Simulation summary

Calculations on Na2CuNiF6 (P4mm, no. 99) with PBE+U yield a highest spin moment of any atom of 1.850 μ_B.
Calculations on hexagonal diamond (C) with GGA-PBEsol yield a bulk modulus B0 of 451 GPa. In experiments on C (diamond, Fd-3m), the bulk modulus is 440 GPa.
Calculations on Na2CoNiO4 (P-3m1, no. 164) ((0001)-plane biaxial strain: -1.6%) with CHGNet 0.3.0 (machine-learned potential) yield an elastic strain energy of 3.214 meV/atom and an average in-plane stress (tensile positive) of -2.945 GPa.
With LAK, we obtain for CuScW2O8 (P2, no. 3) a calculated bandgap energy of 0.97 eV.
With r²SCAN, we obtain for BaSnO2S (P4/mmm, no. 123) (external pressure of 2 GPa) a calculated bandgap energy of 0.00 eV.
With MACE-MPA-0 (machine-learned potential), we obtain for ordered In0.8Ga0.2P (Imm2, no. 44) (-3.6% [001] uniaxial strain, lateral dimensions fixed) an elastic strain energy of 10.41 meV/atom and a uniaxial stress (+ tensile, − compressive) of -3.754 GPa.
Calculations on ordered MoS1.5Te0.5 (P3m1, no. 156) with PBE+D3(BJ) yield a harmonic average of the effective mass of holes over crystal directions of 0.915 mₑ.
With MS2, we obtain for bcc Nb a mean density of states in a window of roughly ±0.2 eV centred on EF of 1.506 states/eV per atom and an average vF of 5.655 10⁵ m/s.